Simulation summary

RhCu₈ (space group I4/mmm) was studied in DFT (LDA), where its mean density of states in a window of roughly ±0.4 eV centred on E_F equals 0.471 states/eV per atom.

FeIrGa (space group P6̄2m) was studied in PBEsol+SOC, where its mean density of states in a window of roughly ±0.2 eV centred on E_F equals 0.586 states/eV per atom, its maximum site-projected spin moment equals 2.694 Bohr magnetons and its magnitude of the largest atomic orbital magnetic moment equals 0.119 Bohr magnetons.

Within DFT (PBEsol), P on the S site in NaCNS (space group Pnma) (1 of 8 replaced) is found to have a ΔE_sub of 2.32 eV.

Within DFT (PBEsol), Zn on the Mg site in Mg₂Pt₉Ni (space group P4/mmm) (1 of 8 replaced) (remark: doubtful: two programs disagree under PBEsol) is found to have a maximum site-projected spin moment of 0.315 Bohr magnetons.

MgAgPdZn (space group Pmmm) was studied in DFT (PBEsol), where its K_0 equals 112 GPa.

ruthenium trioxide (space group P6₃22) was studied in DFT (PBEsol), where its volume per atom equals 10.4 Å³ per atom.

Within DFT (PBEsol), a (101̄0)-oriented LaCuIn surface (space group P6̄2m) (12.9 Å thin film) is found to have a mean density of states in a window of roughly ±0.2 eV centred on E_F of 0.782 states/eV per atom.

Within r2SCAN+D3(BJ), BSe (space group Fmm2) is found to have an enthalpy of formation of -0.20 eV atom⁻¹.